Formula  Symmetry  Method  Result
C6H16N6NiS2  P-1  r2SCAN+rVV10 shifted to the HSE06 gap  long-wavelength index of refraction 1.77; electronic part of the relative permittivity (ε_el) 3.14; real refractive index (589 nm) 1.80; long-wavelength Δn 0.286; optical birefringence at 589 nm 0.316; Abbe number V_d 32
Cu4ZrSe4  I-42m  r2SCAN shifted to the HSE06 gap  long-wavelength index of refraction 2.80; electronic part of the relative permittivity (ε_el) 7.85; real refractive index (589 nm) 3.11; long-wavelength Δn 0.013; optical birefringence at 589 nm 0.017; direct absorption onset at α = 1 μm⁻¹ 2.55 eV
KPbLaBr6  P-31c  r2SCAN shifted to the HSE06 gap with spin–orbit coupling  long-wavelength index of refraction 1.84; electronic part of the relative permittivity (ε_el) 3.38; real refractive index (589 nm) 1.89; long-wavelength Δn 0.044; optical birefringence at 589 nm 0.051; Abbe number V_d 23
TlNdMo2O8  P4/nnc  r2SCAN shifted to the HSE06 gap  long-wavelength index of refraction 2.09; electronic part of the relative permittivity (ε_el) 4.37; real refractive index (589 nm) 2.15; long-wavelength Δn 0.033; optical birefringence at 589 nm 0.038; Abbe number V_d 25
AcHAt2  R3m  r2SCAN+rVV10 shifted to the HSE06 gap  long-wavelength index of refraction 2.29; electronic part of the relative permittivity (ε_el) 5.24; real refractive index (589 nm) 2.40; long-wavelength Δn 0.029; optical birefringence at 589 nm 0.030; Abbe number V_d 16
Tl2MnSnSe4  I-42m  r2SCAN+rVV10 shifted to the HSE06 gap  long-wavelength index of refraction 2.98; electronic part of the relative permittivity (ε_el) 8.86; real refractive index (589 nm) 3.63; long-wavelength Δn 0.183; optical birefringence at 589 nm 0.365; direct absorption onset at α = 1 μm⁻¹ 1.85 eV
Cs2MnF5  P4/mmm  r2SCAN+U shifted to the HSE06 gap  long-wavelength index of refraction 1.47; electronic part of the relative permittivity (ε_el) 2.17; real refractive index (589 nm) 1.48; long-wavelength Δn 0.036; optical birefringence at 589 nm 0.038; Abbe number V_d 65
YAlSe3  Cm  r2SCAN+rVV10 shifted to the HSE06 gap  long-wavelength index of refraction 2.40; electronic part of the relative permittivity (ε_el) 5.77; real refractive index (589 nm) 2.58; long-wavelength Δn 0.093; optical birefringence at 589 nm 0.143; direct absorption onset at α = 1 μm⁻¹ 2.52 eV
TlUGeO5  C2/c  r2SCAN+U shifted to the HSE06 gap  long-wavelength index of refraction 2.01; electronic part of the relative permittivity (ε_el) 4.06; real refractive index (589 nm) 2.07; long-wavelength Δn 0.040; optical birefringence at 589 nm 0.042; Abbe number V_d 26
Rb3CePu2Se6  C2/m  r2SCAN+rVV10 shifted to the HSE06 gap  long-wavelength index of refraction 2.15; electronic part of the relative permittivity (ε_el) 4.62; real refractive index (589 nm) 2.26; long-wavelength Δn 0.175; optical birefringence at 589 nm 0.253; direct absorption onset at α = 1 μm⁻¹ 2.31 eV
TlCdSF  R-3m  r2SCAN+rVV10 shifted to the HSE06 gap  long-wavelength index of refraction 2.19; electronic part of the relative permittivity (ε_el) 4.81; real refractive index (589 nm) 2.33; long-wavelength Δn 0.062; optical birefringence at 589 nm 0.038; direct absorption onset at α = 1 μm⁻¹ 2.45 eV
KNa2NpO5  Immm  r2SCAN shifted to the HSE06 gap with spin–orbit coupling  long-wavelength index of refraction 1.86; electronic part of the relative permittivity (ε_el) 3.45; real refractive index (589 nm) 1.92; long-wavelength Δn 0.046; optical birefringence at 589 nm 0.027; Abbe number V_d 16
Bi2VO5  Ama2  r2SCAN+U shifted to the HSE06 gap  long-wavelength index of refraction 2.35; electronic part of the relative permittivity (ε_el) 5.54; real refractive index (589 nm) 2.52; long-wavelength Δn 0.051; optical birefringence at 589 nm 0.134; direct absorption onset at α = 1 μm⁻¹ 2.29 eV
Ca3MgNp2N6  C2/m  r2SCAN shifted to the HSE06 gap  long-wavelength index of refraction 2.59; electronic part of the relative permittivity (ε_el) 6.71; real refractive index (589 nm) 2.76; long-wavelength Δn 0.323; optical birefringence at 589 nm 0.340; direct absorption onset at α = 1 μm⁻¹ 1.74 eV
AcIn2PuTe4  P2/m  r2SCAN+rVV10 shifted to the HSE06 gap  long-wavelength index of refraction 3.14; electronic part of the relative permittivity (ε_el) 9.89; real refractive index (589 nm) 3.28; long-wavelength Δn 0.048; optical birefringence at 589 nm 0.174; direct absorption onset at α = 1 μm⁻¹ 1.19 eV
C14H14N4O2  P-1  r2SCAN+rVV10 shifted to the HSE06 gap  long-wavelength index of refraction 1.77; electronic part of the relative permittivity (ε_el) 3.12; real refractive index (589 nm) 1.81; long-wavelength Δn 0.234; optical birefringence at 589 nm 0.258; Abbe number V_d 26
MnIn2SeS3  P1  r2SCAN+rVV10 shifted to the HSE06 gap  long-wavelength index of refraction 2.40; electronic part of the relative permittivity (ε_el) 5.75; real refractive index (589 nm) 2.58; long-wavelength Δn 0.041; optical birefringence at 589 nm 0.058; direct absorption onset at α = 1 μm⁻¹ 2.50 eV
Tl6TaVS8  P-43m  r2SCAN+rVV10 shifted to the HSE06 gap  long-wavelength index of refraction 2.67; electronic part of the relative permittivity (ε_el) 7.11; real refractive index (589 nm) 2.92; Abbe number V_d 7.1; direct absorption onset at α = 1 μm⁻¹ 2.77 eV; calculated absorption threshold measured from the band-gap energy 0.00 eV
Tl4Sn5S12  P-1  r2SCAN+rVV10 shifted to the HSE06 gap  long-wavelength index of refraction 2.70; electronic part of the relative permittivity (ε_el) 7.27; real refractive index (589 nm) 2.98; long-wavelength Δn 0.074; optical birefringence at 589 nm 0.117; direct absorption onset at α = 1 μm⁻¹ 2.38 eV
Na4Er3BiS8  R-3m  r2SCAN shifted to the HSE06 gap  long-wavelength index of refraction 2.35; electronic part of the relative permittivity (ε_el) 5.54; real refractive index (589 nm) 2.49; long-wavelength Δn 0.149; optical birefringence at 589 nm 0.189; Abbe number V_d 14
CaCd(OH)2Cl2  P3m1  r2SCAN+rVV10 shifted to the HSE06 gap  long-wavelength index of refraction 1.76; electronic part of the relative permittivity (ε_el) 3.08; real refractive index (589 nm) 1.78; long-wavelength Δn 0.008; optical birefringence at 589 nm 0.012; Abbe number V_d 44
Ruddlesden–Popper Cs2SnI2Cl2  I4/mmm  r2SCAN+rVV10 shifted to the HSE06 gap  long-wavelength index of refraction 2.06; electronic part of the relative permittivity (ε_el) 4.23; real refractive index (589 nm) 2.47; long-wavelength Δn 0.036; optical birefringence at 589 nm 0.374; direct absorption onset at α = 1 μm⁻¹ 2.02 eV
KFeCl3  C2/m  r2SCAN+U+rVV10 shifted to the HSE06 gap  long-wavelength index of refraction 1.68; electronic part of the relative permittivity (ε_el) 2.82; real refractive index (589 nm) 1.71; long-wavelength Δn 0.054; optical birefringence at 589 nm 0.060; Abbe number V_d 36
FrAu3S2  P-3m1  r2SCAN+rVV10 shifted to the HSE06 gap  long-wavelength index of refraction 2.42; electronic part of the relative permittivity (ε_el) 5.86; real refractive index (589 nm) 2.60; long-wavelength Δn 0.218; optical birefringence at 589 nm 0.304; Abbe number V_d 9.2